orthorhombic BeGePAs in I2_12_12_1 was studied in HSE06, where its calculated widest band gap in the vicinity of the Fermi level equals 1.395 eV and its calculated energy gap between occupied and unoccupied states equals 1.395 eV.

triclinic RbCrI3 in P-1 was studied in PBEsol+DMFT, where its largest local d moment surviving at long times in the paramagnet equals 4.009 μ_B and its largest equal-time local magnetic moment of any d shell equals 4.082 μ_B.

monoclinic Sc3SiSe(100) in P2_1/m (film 14.9 angstroms in thickness) was studied in HSE12, where its electronic density of states near the Fermi level (within about 0.2 eV) equals 0.373 states/eV per atom.

A 2D sheet of rhombohedral Ta3CSe3 in R-3 (2 ML) was studied in LDA, where its workfunction equals 4.88 eV.